Calculated properties

When LuFeSi (space group Pnma, #62) is calculated with r²SCAN, the calculated density is 8.56 g/cc, the E_compound − E_competing phases is 32 meV per atom, the cohesive energy of the solid is 5.10 eV/atom and the total density of states (TDOS) at E_F is 0.42 per eV per atom. We ran GGA-PBE on La₄Ge₃ (space group I4̄3d, #220) and found that its calculated density is 6.21 g/cc, its E_compound − E_competing phases is -31 meV per atom, its cohesive energy of the solid is 4.84 eV/atom and its total density of states (TDOS) at E_F is 0.05 per eV per atom.